{"compound": "(101)-oriented α-cristobalite SiO₂ with a single-silanol surface concentration of 4.9 × 10¹⁴ cm⁻²", "system": "O atom (in Cl2HO3Si; bonded to O and Si) of the adsorbed product of the step O-SiHCl2* + O3 → O-SiCl2(OOOH)* (earlier: SiHCl3 binds at O-H and loses Cl as HCl), coverage 0.61 per nm²", "method": "PBEsol ΔSCF on r²SCAN+rVV10 geometries", "remark": "not checked against measurements; the product may have lower forms", "O 1s BE shift (reference: O attached to O in O₃ vapor) [eV]": -2.91}
{"compound": "an extra Co atom in amorphous Zr2Al2O7", "system": "mean over cells' lowest sites", "method": "DD-PBE0 on r²SCAN geometries", "remark": "not checked against measurements; a learned potential made the glass", "(3+/2+) CTL above the VBM [eV]": 1.53, "(2+/1+) CTL above the VBM [eV]": 3.94}
{"compound": "vacancy-compensated La-doped ZnO in the layered hexagonal phase, kept flat, with 12.5% La and 6.25% vacancies per cation site", "system": "stress-free, one quasi-random Zn39La6O48 cell", "method": "DFT (r2SCAN)", "remark": "not checked against measurements", "energy relative to the wurtzite phase [meV per formula unit]": 145.4}
{"compound": "InGaZnO₄:Ce (R3m, 11.1% substitution on the In site, [Ce] = 1.4×10²¹ cm⁻³)", "system": "crystal with Ga and Zn in separate layers, periodic array of neutral dopants, at the undoped r2SCAN lattice, no spin-orbit coupling", "method": "TASK on r²SCAN geometries", "remark": "not checked against measurements; dopant states pin the Fermi level, so the carrier count is an estimate", "band velocity relative to the undoped band's (corrected for the array's band folding, conduction band, at the level that 0.5 electrons per dopant would reach)": 0.98, "spectral weight kept by the unfolded band (conduction band, at the level that 0.5 electrons per dopant would reach) [%]": 90, "share of the band on Ce (conduction band, at the level that 0.5 electrons per dopant would reach) [%]": 3.3, "share of the band on the replaced atom before doping (conduction band, at the level that 0.5 electrons per dopant would reach) [%]": 2.8}
{"compound": "reaction of aqueous Ge(OH)₄ with C₆H₆O to form Ge(C₆H₅O)(OH)₃(H₂O)", "system": "ligand, in any protonation state: phenolate", "method": "ωB97M-V/SMD//B3LYP-D4 with 12 explicit outer waters plus a DLPNO-CCSD(T) correction found without them", "remark": "not checked against measurements, and ωB97M-V/SMD's mean absolute error on binding constants is 2.5 log units", "base-10 logarithm of the equilibrium constant at 25 °C": -3.9}
{"compound": "a-InZnO (In:Zn = 5:1)", "system": "In atom (bonded to 6 O; 3.11 Å from the defect) at interstitial H (charge -1; as H on metal; nearest metals In at 1.7 Å, In at 2.5 Å, In at 3.1 Å, In at 3.3 Å and In at 3.4 Å)", "method": "DFT (r2SCAN)", "remark": "such values missed their lab check, which had only other elements; a learned potential made the glass; usually not the lowest form at this charge; includes a lasting rearrangement of the glass", "QCC C_Q for In-115 [MHz]": -335, "EFG asymmetry parameter η": 0.64}
{"compound": "Si₂H₆* → 2 SiH₃* at the Ni/Si-terminated NiSi(111) surface covered beforehand by 8.6 CO per square nanometre", "system": "1.16 nm² cell", "method": "RPBE//rev-vdW-DF2", "remark": "the saddle has no imaginary mode on a rigid slab; the surface itself rearranges; the layer rearranges into a higher form than its reference, and a lower one may exist; DFT didn't follow the whole path; it binds differently on the clean surface", "TS energy shift, covered minus clean surface, gas-referenced [eV]": 2.35}
{"compound": "gaseous Zn(NCO)", "system": "name: (isocyanato)zinc", "method": "G0W0@ωB97X-D3(BJ)//ωB97X-D3(BJ)", "remark": "not checked against measurements", "EB of occupied level 13 (numbered from the HOMO, degenerate levels grouped) [eV]": 33.1}
{"compound": "β-gallium sesquioxide", "system": "Be_Ga-Hf_Ga pair, charge +1, spin 1/2, on the Ga site with 4 O at a mean 1.84 Å and the Ga site with 6 O at a mean 2.00 Å, about C1 symmetry, nucleus: Ga with 6 O at 1.91 to 2.11 Å, 2.11 Å from the atom with the most spin", "method": "DD-PBE0 on HSE06 geometries", "remark": "the isotropic part lacks core polarization", "Fermi contact term for ⁶⁹Ga [MHz]": -44.9, "⁶⁹Ga anisotropic hyperfine parameter b (A∥ = a + 2b) [MHz]": -0.79}
{"compound": "elementary step N₂H₄* → NH₂NH* + H* on CO-covered Mo(110) with 7.1 preadsorbed CO per nm²", "system": "1.12 nm² cell", "method": "r²SCAN+rVV10//rev-vdW-DF2", "remark": "the same calculation in rev-vdW-DF2 missed its lab check on clean surfaces' barriers; any barrier to entering the layer is left out", "transition-state energy relative to the gas-phase reactant [eV]": -1.35}
{"compound": "oxidation reaction of Si(GeH₃)₂(OH)-GeH₃ (cluster representation of SiGe) at its Si–Ge bond with the aqueous H₂O₂/F⁻ system", "system": "3 further explicit waters, etchant at 1 mol/L, its parts already together, multistep oxidation", "method": "LC-ωPBE-D3(BJ)/SMD//B3LYP-D4", "remark": "this method missed its lab check; ωB97M-V's barriers for Ge and SiGe are far above those from measured etch rates", "ΔG‡ at 25 °C (maximum rise in G from the reactants or any prior minimum) [kJ/mol]": 105.6, "log₁₀(k_TST/s⁻¹) per bond (25 °C, [preassociated etchant] = 1 M)": -5.7}
{"compound": "surface reaction Mo(N(CH₃)₂)3(ads) → Mo(N(CH₃)₂)2(ads) + N(CH₃)₂(ads) on Mo₅Si₃(110) with Si termination", "method": "r²SCAN+rVV10//rev-vdW-DF2", "remark": "this method puts whole depositions too far uphill", "reaction energy with each species adsorbed separately [eV]": -1.22}